MgNa2O8P2Sr (space group C2/c), conduction electrons by HSE06 + SOC => maximum S²σ/τ at 300 K 2.8 ×10¹⁰ W/(m K² s), maximum S²σ/τ at 600 K 8.1 ×10¹⁰ W/(m K² s), maximum S²σ/τ at 900 K 15 ×10¹⁰ W/(m K² s)